Relaxed structures from a DFT study of these cases, among others:
- a parallel bilayer of GaSe-type AlSe on HfSe2 in AbC AbbA stacking; sites lettered from the bottom, anions in capitals, strained to a common lattice
- a parallel bilayer of GaSe-type AlSe on HfSe2 in AbC BccB stacking; sites lettered from the bottom, anions in capitals, strained to a common lattice
- a parallel bilayer of GaSe-type AlSe on HfSe2 midway between AbC AbbA and AbC BccB stacking; sites lettered from the bottom, anions in capitals, strained to a common lattice
- a parallel bilayer of GaSe-type AlSe on HfSe2 in AbC CaaC stacking; sites lettered from the bottom, anions in capitals, strained to a common lattice
- a parallel bilayer of GaSe-type AlSe on HfSe2 sliding from AbC AbbA to AbC BccB stacking; sites lettered from the bottom, anions in capitals, strained to a common lattice
- a parallel bilayer of GaSe-type AlSe on HfSe2 with its upper layer shifted 1/6 of the cell's long diagonal from AbC CaaC stacking; sites lettered from the bottom, anions in capitals, strained to a common lattice
- a parallel bilayer of GaSe-type AlSe on HfSe2 with its upper layer shifted 5/12 of the cell's long diagonal from AbC CaaC stacking; sites lettered from the bottom, anions in capitals, strained to a common lattice
- a parallel bilayer of GaSe-type AlSe on HfSe2 with its upper layer shifted 7/12 of the cell's long diagonal from AbC CaaC stacking; sites lettered from the bottom, anions in capitals, strained to a common lattice

They can include metastable forms, forms that only their symmetry keeps from distorting, and reference structures, such as a clean host or a free molecule. Many lattices were held, and may come from another functional.

A free-standing sheet (2 Al, 1 Hf and 4 Se atoms), relaxed in r2SCAN+rVV10:
7
Lattice="3.2429 -1.8723 0 3.2429 1.8723 0 0 0 26" pbc="T T F"
Se 0 0 7.071
Hf 2.162 0 8.632
Se 4.324 0 10.192
Se 4.324 0 14.045
Al 0 0 15.191
Al 0 0 17.767
Se 4.324 0 18.912

A free-standing sheet (2 Al, 1 Hf and 4 Se atoms), relaxed in r2SCAN+rVV10 with the layers' lateral shift held:
7
Lattice="3.2429 -1.8723 0 3.2429 1.8723 0 0 0 26" pbc="T T F"
Se 0.001 0 7.217
Hf 2.164 0 8.778
Se 4.32 0 10.338
Se 5.42 0 13.917
Al 1.092 0 15.061
Al 1.068 0 17.637
Se 5.391 0 18.782

A free-standing sheet (2 Al, 1 Hf and 4 Se atoms), relaxed in r2SCAN+rVV10:
7
Lattice="3.2429 -1.8723 0 3.2429 1.8723 0 0 0 26" pbc="T T F"
Se 0 0 7.378
Hf 2.162 0 8.939
Se 4.324 0 10.5
Se 0 0 13.729
Al 2.162 0 14.874
Al 2.162 0 17.45
Se 0 0 18.595

A free-standing sheet (2 Al, 1 Hf and 4 Se atoms), relaxed in r2SCAN+rVV10 with the layers' lateral shift held:
7
Lattice="3.2429 -1.8723 0 3.2429 1.8723 0 0 0 26" pbc="T T F"
Se 6.485 0 7.356
Hf 2.161 0 8.916
Se 4.326 0 10.477
Se 0.532 0 13.765
Al 2.697 0 14.909
Al 2.709 0 17.485
Se 0.547 0 18.629

A free-standing sheet (2 Al, 1 Hf and 4 Se atoms), relaxed in r2SCAN+rVV10 with the layers' lateral shift held:
7
Lattice="3.2429 -1.8723 0 3.2429 1.8723 0 0 0 26" pbc="T T F"
Se 6.485 0 7.305
Hf 2.162 0 8.866
Se 4.324 0 10.427
Se 1.08 0 13.807
Al 3.243 0 14.952
Al 3.244 0 17.528
Se 1.082 0 18.673

A free-standing sheet (2 Al, 1 Hf and 4 Se atoms), relaxed in r2SCAN+rVV10 with the layers' lateral shift held:
7
Lattice="3.2429 -1.8723 0 3.2429 1.8723 0 0 0 26" pbc="T T F"
Se 0 0 7.31
Hf 2.163 0 8.871
Se 4.323 0 10.432
Se 1.626 0 13.798
Al 3.787 0 14.943
Al 3.78 0 17.52
Se 1.618 0 18.664

A free-standing sheet (2 Al, 1 Hf and 4 Se atoms), relaxed in r2SCAN+rVV10:
7
Lattice="3.2429 -1.8723 0 3.2429 1.8723 0 0 0 26" pbc="T T F"
Se 0 0 7.328
Hf 2.162 0 8.888
Se 4.324 0 10.449
Se 2.162 0 13.767
Al 4.324 0 14.912
Al 4.324 0 17.488
Se 2.162 0 18.633

A free-standing sheet (2 Al, 1 Hf and 4 Se atoms), relaxed in r2SCAN+rVV10 with the layers' lateral shift held:
7
Lattice="3.2429 -1.8723 0 3.2429 1.8723 0 0 0 26" pbc="T T F"
Se 0 0 7.207
Hf 2.159 0 8.767
Se 4.327 0 10.327
Se 3.229 0 13.925
Al 5.395 0 15.069
Al 5.417 0 17.646
Se 3.255 0 18.79

A free-standing sheet (2 Al, 1 Hf and 4 Se atoms), relaxed in rev-vdW-DF2:
7
Lattice="3.2433 -1.8725 0 3.2433 1.8725 0 0 0 26" pbc="T T F"
Se 0 0 7.09
Hf 2.162 0 8.667
Se 4.324 0 10.245
Se 4.324 0 13.98
Al 0 0 15.157
Al 0 0 17.736
Se 4.324 0 18.911

A free-standing sheet (2 Al, 1 Hf and 4 Se atoms), relaxed in rev-vdW-DF2 with the layers' lateral shift held:
7
Lattice="3.2433 -1.8725 0 3.2433 1.8725 0 0 0 26" pbc="T T F"
Se 0.001 0 7.223
Hf 2.165 0 8.801
Se 4.321 0 10.379
Se 5.422 0 13.859
Al 1.094 0 15.036
Al 1.067 0 17.615
Se 5.39 0 18.791

A free-standing sheet (2 Al, 1 Hf and 4 Se atoms), relaxed in rev-vdW-DF2:
7
Lattice="3.2433 -1.8725 0 3.2433 1.8725 0 0 0 26" pbc="T T F"
Se 0 0 7.394
Hf 2.162 0 8.973
Se 4.324 0 10.552
Se 0 0 13.664
Al 2.162 0 14.84
Al 2.162 0 17.42
Se 0 0 18.596

A free-standing sheet (2 Al, 1 Hf and 4 Se atoms), relaxed in rev-vdW-DF2 with the layers' lateral shift held:
7
Lattice="3.2433 -1.8725 0 3.2433 1.8725 0 0 0 26" pbc="T T F"
Se 6.485 0 7.359
Hf 2.162 0 8.937
Se 4.326 0 10.516
Se 0.531 0 13.708
Al 2.696 0 14.885
Al 2.711 0 17.465
Se 0.549 0 18.64

A free-standing sheet (2 Al, 1 Hf and 4 Se atoms), relaxed in rev-vdW-DF2 with the layers' lateral shift held:
7
Lattice="3.2433 -1.8725 0 3.2433 1.8725 0 0 0 26" pbc="T T F"
Se 6.486 0 7.316
Hf 2.163 0 8.894
Se 4.325 0 10.473
Se 1.078 0 13.746
Al 3.242 0 14.923
Al 3.245 0 17.503
Se 1.083 0 18.679

A free-standing sheet (2 Al, 1 Hf and 4 Se atoms), relaxed in rev-vdW-DF2 with the layers' lateral shift held:
7
Lattice="3.2433 -1.8725 0 3.2433 1.8725 0 0 0 26" pbc="T T F"
Se 0 0 7.314
Hf 2.164 0 8.892
Se 4.323 0 10.471
Se 1.626 0 13.742
Al 3.788 0 14.919
Al 3.78 0 17.498
Se 1.618 0 18.674

A free-standing sheet (2 Al, 1 Hf and 4 Se atoms), relaxed in rev-vdW-DF2:
7
Lattice="3.2433 -1.8725 0 3.2433 1.8725 0 0 0 26" pbc="T T F"
Se 0 0 7.324
Hf 2.162 0 8.902
Se 4.324 0 10.481
Se 2.162 0 13.716
Al 4.324 0 14.894
Al 4.324 0 17.474
Se 2.162 0 18.649

A free-standing sheet (2 Al, 1 Hf and 4 Se atoms), relaxed in rev-vdW-DF2 with the layers' lateral shift held:
7
Lattice="3.2433 -1.8725 0 3.2433 1.8725 0 0 0 26" pbc="T T F"
Se 0 0 7.21
Hf 2.158 0 8.787
Se 4.328 0 10.365
Se 3.228 0 13.869
Al 5.394 0 15.047
Al 5.418 0 17.626
Se 3.257 0 18.801

A free-standing sheet (2 Al, 1 Hf and 4 Se atoms), relaxed in optB86b-vdW:
7
Lattice="3.2385 -1.8698 0 3.2385 1.8698 0 0 0 26" pbc="T T F"
Se 0 0 7.085
Hf 2.159 0 8.665
Se 4.318 0 10.244
Se 4.318 0 13.978
Al 0 0 15.159
Al 0 0 17.737
Se 4.318 0 18.916

A free-standing sheet (2 Al, 1 Hf and 4 Se atoms), relaxed in optB86b-vdW with the layers' lateral shift held:
7
Lattice="3.2385 -1.8698 0 3.2385 1.8698 0 0 0 26" pbc="T T F"
Se 0.001 0 7.216
Hf 2.162 0 8.797
Se 4.314 0 10.376
Se 5.415 0 13.859
Al 1.093 0 15.04
Al 1.064 0 17.618
Se 5.382 0 18.797

A free-standing sheet (2 Al, 1 Hf and 4 Se atoms), relaxed in optB86b-vdW:
7
Lattice="3.2385 -1.8698 0 3.2385 1.8698 0 0 0 26" pbc="T T F"
Se 0 0 7.384
Hf 2.159 0 8.965
Se 4.318 0 10.546
Se 0 0 13.667
Al 2.159 0 14.847
Al 2.159 0 17.426
Se 0 0 18.605

A free-standing sheet (2 Al, 1 Hf and 4 Se atoms), relaxed in optB86b-vdW with the layers' lateral shift held:
7
Lattice="3.2385 -1.8698 0 3.2385 1.8698 0 0 0 26" pbc="T T F"
Se 6.476 0 7.351
Hf 2.159 0 8.931
Se 4.319 0 10.512
Se 0.53 0 13.71
Al 2.692 0 14.89
Al 2.707 0 17.469
Se 0.548 0 18.648

A free-standing sheet (2 Al, 1 Hf and 4 Se atoms), relaxed in optB86b-vdW with the layers' lateral shift held:
7
Lattice="3.2385 -1.8698 0 3.2385 1.8698 0 0 0 26" pbc="T T F"
Se 6.476 0 7.308
Hf 2.16 0 8.888
Se 4.318 0 10.469
Se 1.077 0 13.748
Al 3.237 0 14.928
Al 3.24 0 17.507
Se 1.082 0 18.686

A free-standing sheet (2 Al, 1 Hf and 4 Se atoms), relaxed in optB86b-vdW with the layers' lateral shift held:
7
Lattice="3.2385 -1.8698 0 3.2385 1.8698 0 0 0 26" pbc="T T F"
Se 0 0 7.307
Hf 2.161 0 8.886
Se 4.317 0 10.467
Se 1.624 0 13.743
Al 3.782 0 14.923
Al 3.774 0 17.502
Se 1.615 0 18.681

A free-standing sheet (2 Al, 1 Hf and 4 Se atoms), relaxed in optB86b-vdW:
7
Lattice="3.2385 -1.8698 0 3.2385 1.8698 0 0 0 26" pbc="T T F"
Se 0 0 7.317
Hf 2.159 0 8.897
Se 4.318 0 10.478
Se 2.159 0 13.717
Al 4.318 0 14.898
Al 4.318 0 17.477
Se 2.159 0 18.656

A free-standing sheet (2 Al, 1 Hf and 4 Se atoms), relaxed in optB86b-vdW with the layers' lateral shift held:
7
Lattice="3.2385 -1.8698 0 3.2385 1.8698 0 0 0 26" pbc="T T F"
Se 0 0 7.203
Hf 2.155 0 8.783
Se 4.322 0 10.363
Se 3.223 0 13.869
Al 5.386 0 15.05
Al 5.411 0 17.628
Se 3.252 0 18.807

A free-standing sheet (2 Al, 1 Hf and 4 Se atoms), relaxed in LDA:
7
Lattice="3.1916 -1.8427 0 3.1916 1.8427 0 0 0 26" pbc="T T F"
Se 0 0 7.167
Hf 2.128 0 8.728
Se 4.255 0 10.29
Se 4.255 0 13.939
Al 0 0 15.113
Al 0 0 17.675
Se 4.255 0 18.846

A free-standing sheet (2 Al, 1 Hf and 4 Se atoms), relaxed in LDA with the layers' lateral shift held:
7
Lattice="3.1916 -1.8427 0 3.1916 1.8427 0 0 0 26" pbc="T T F"
Se 0 0 7.303
Hf 2.131 0 8.865
Se 4.253 0 10.427
Se 5.333 0 13.817
Al 1.075 0 14.991
Al 1.052 0 17.553
Se 5.307 0 18.725

A free-standing sheet (2 Al, 1 Hf and 4 Se atoms), relaxed in LDA:
7
Lattice="3.1916 -1.8427 0 3.1916 1.8427 0 0 0 26" pbc="T T F"
Se 0 0 7.5
Hf 2.128 0 9.062
Se 4.255 0 10.628
Se 0 0 13.604
Al 2.128 0 14.778
Al 2.128 0 17.341
Se 0 0 18.513

A free-standing sheet (2 Al, 1 Hf and 4 Se atoms), relaxed in LDA with the layers' lateral shift held:
7
Lattice="3.1916 -1.8427 0 3.1916 1.8427 0 0 0 26" pbc="T T F"
Se 6.382 0 7.461
Hf 2.127 0 9.023
Se 4.257 0 10.588
Se 0.521 0 13.651
Al 2.652 0 14.825
Al 2.669 0 17.387
Se 0.541 0 18.559

A free-standing sheet (2 Al, 1 Hf and 4 Se atoms), relaxed in LDA with the layers' lateral shift held:
7
Lattice="3.1916 -1.8427 0 3.1916 1.8427 0 0 0 26" pbc="T T F"
Se 6.382 0 7.41
Hf 2.129 0 8.972
Se 4.256 0 10.536
Se 1.061 0 13.695
Al 3.19 0 14.869
Al 3.193 0 17.431
Se 1.066 0 18.603

A free-standing sheet (2 Al, 1 Hf and 4 Se atoms), relaxed in LDA with the layers' lateral shift held:
7
Lattice="3.1916 -1.8427 0 3.1916 1.8427 0 0 0 26" pbc="T T F"
Se 6.382 0 7.406
Hf 2.13 0 8.968
Se 4.254 0 10.532
Se 1.6 0 13.692
Al 3.727 0 14.867
Al 3.72 0 17.428
Se 1.592 0 18.6

A free-standing sheet (2 Al, 1 Hf and 4 Se atoms), relaxed in LDA:
7
Lattice="3.1916 -1.8427 0 3.1916 1.8427 0 0 0 26" pbc="T T F"
Se 0 0 7.415
Hf 2.128 0 8.976
Se 4.255 0 10.541
Se 2.128 0 13.669
Al 4.255 0 14.843
Al 4.255 0 17.405
Se 2.128 0 18.577

A free-standing sheet (2 Al, 1 Hf and 4 Se atoms), relaxed in LDA with the layers' lateral shift held:
7
Lattice="3.1916 -1.8427 0 3.1916 1.8427 0 0 0 26" pbc="T T F"
Se 0.001 0 7.288
Hf 2.124 0 8.85
Se 4.258 0 10.413
Se 3.18 0 13.828
Al 5.31 0 15.003
Al 5.33 0 17.564
Se 3.202 0 18.736

A free-standing sheet (2 Al, 1 Hf and 4 Se atoms), relaxed in r2SCAN+rVV10 with the layers' lateral shift held:
7
Lattice="3.2429 -1.8723 0 3.2429 1.8723 0 0 0 26" pbc="T T F"
Se 3.242 1.871 7.272
Hf 2.162 -0.002 8.833
Se 4.324 0.003 10.393
Se 1.08 0.453 13.851
Al 3.243 0.457 14.996
Al 3.243 0.481 17.572
Se 1.081 0.482 18.717
